First-principles data

[r²SCAN+rVV10 with HSE06 band edges] SbI3/MoSi2N4 van der Waals heterostructure: conduction band offset (SbI3 relative to MoSi2N4) = -0.452 eV
[r²SCAN+rVV10 with HSE06 band edges] BiOI/InSe van der Waals heterostructure: conduction band offset (BiOI relative to InSe) = -0.767 eV
[r²SCAN+rVV10 with HSE06 band edges] GaS/GeH van der Waals heterostructure: conduction band offset (GaS relative to GeH) = -0.359 eV
[r²SCAN+rVV10 with HSE06 band edges] GeSe/ZrS3 van der Waals heterostructure (remark: unreliable, as it has next to no gap): conduction band offset (GeSe relative to ZrS3) = 1.42 eV